Within vdW-DF2, Mg$_4$SSe$_3$ [Pm-3m] (-1% uniaxial deformation along [001]) is found to have an energy relative to the unstrained cell of 0.570 meV/atom and a uniaxial stress, positive in tension of -0.862 GPa.
In$_2$Se$_5$S [P1] (-1% uniaxial deformation along [001]) was studied in rVV10, where its energy relative to the unstrained cell equals 0.273 meV/atom and its uniaxial stress, positive in tension equals -0.301 GPa.
gallium(III) telluride (Ga$_2$Te$_3$) [I4$_1$md] (ε$_{biax}$ = +1.5% in the (001) plane, all other strains zero) was studied in r2SCAN, where its energy relative to the unstrained cell equals 3.086 meV/atom and its mean in-plane stress, positive in tension equals 0.892 GPa.
Within PBEsol, CsPbCO$_3$F [P-6m2] (+1% (0001) biaxial strain) is found to have an energy relative to the unstrained cell of 0.766 meV/atom and a mean in-plane stress, positive in tension of 0.937 GPa.